DFT results

| Formula | Space group | Case | Method | Remark | Result |
|---|---|---|---|---|---|
| triclinic Ga₅BAs₆ | #1 | Sb at the As position (SbAs) (site 5 of 6), 1 in every 24 substituted | DFT-r2SCAN | - | unit-cell parameter a 3.914 angstrom; cell length b 6.806 angstrom; lattice constant c 10.36 angstrom; mean dopant–neighbour distance over the 4 closest atoms 2.539 angstrom; change in average atomic volume 0.900 % |
| orthorhombic NiHfAs₂ | #62 | (001) facet, t_film = 13.0 Å | TASK | - | calculated band-gap energy 0.00 eV |
| rhombohedral Zr₃NbC₂N₂ | #166 | neutral Zr-on-Nb antisite (ZrNb), relative to the pure elements, supercell of 32 atoms | optB86b-vdW | doubtful: it includes the strain energy of another functional's geometry | defect formation enthalpy ΔH_f -0.58 eV |
| hexagonal Y₃NiGa₃Si₂ | #189 | - | r2SCAN+rVV10 | - | cell volume per atom 18.5 Å^3/atom |
| Cs3RbBi4H4 | P1 | - | DFT-r2SCAN | - | energy of mixing ΔE_mix (reference states: CsBiH and RbBiH, both in space group C2/m) 2.888 meV per atom |
| monoclinic FePdNi₄ | #12 | (110) facet, t_film = 9.6 Å | DFT-PBEsol | - | calculated band-gap energy 0.00 eV |
| Mg5YAg6 | P2/m | - | DFT-PBEsol | - | formation energy -0.25 eV/atom |
| tetragonal Sr₂Ag₃InGa₄ | #115 | neutral native In interstitial (Inᵢ), supercell of 30 atoms | HLE17 | - | density of states within about 0.4 eV of the Fermi energy 0.415 states/eV per atom |
| monoclinic Fe₅Pt₄Pd | #10 | - | DFT-r2SCAN | - | lowest ω_opt(Γ) (< 0 if imaginary) 44.53 cm⁻¹ |
| orthorhombic MgHf₃Pt₂ | #26 | (010) facet, t_film = 8.0 Å | MACE-MPA-0 (machine-learned potential) | - | surface energy σ 1.25 J m⁻² |
| Bi5SbS3Te6 | Cm | sheet, 1 layer | rVV10 | - | electron effective mass 0.12 m₀ |
| VSnPtS6 | Cm | - | r2SCAN+D3(BJ) | - | density of states within about 0.4 eV of the Fermi energy 0.291 states/eV per atom; spin polarization near the Fermi level 65.98 %; maximum site-projected spin moment 1.258 μ_B |